Calculated properties

| Formula | Symmetry | Method | Remark | Enthalpy of mixing ΔH_mix from the C2/m end members Ba2PdPtH8 and Sr2PdPtH8 [meV/atom] |
|---|---|---|---|---|
| BaSrPdPtH8 | #8 | LAK | doubtful: it includes the strain energy of another functional's geometry | 2.411 |